Calculated properties

compound; symmetry; system; theory; remark; energy relative to the P-31m ordering with 67% unlike pairs [meV atom⁻¹]
trigonal Zr2HfSe6; No. 162; P-31m order with 33% unlike pairs; HSE06+D3; -; -0.116
Zr2TiS6; P-31m; P-31m order with 33% unlike pairs; MACE-MPA-0 (machine-learned potential); doubtful: it includes the strain energy of another functional's geometry; 2.253
trigonal PbCa2Cl6; No. 162; P-31m order with 33% unlike pairs; HSE06+D3; -; 5.990
trigonal Sn2ZrS6; No. 163; -; HSE06+D3; -; -0.489
Li2TeF6; P-31c; -; DFT (PBEsol); -; 49.57
trigonal WLi2F6; No. 149; -; RPA@r2SCAN; -; 89.81
trigonal Li2TeCl6; No. 163; -; HSE06+D3(BJ); doubtful: it includes the strain energy of another functional's geometry; -0.458
trigonal Sn2TiO6; No. 163; -; DFT (PBEsol); doubtful: a label or description may not fit the structure that was computed; -48.22
Pt2PdSe6; P-31c; -; DFT-LDA; doubtful: it includes the strain energy of another functional's geometry; 4.141
trigonal FeSb2O6; No. 162; P-31m order with 33% unlike pairs; MACE-MPA-0 (machine-learned potential); -; 88.91
trigonal Ti2HfSe6; No. 162; P-31m order with 33% unlike pairs; HSE06+D3(BJ); doubtful: it includes the strain energy of another functional's geometry; 1.772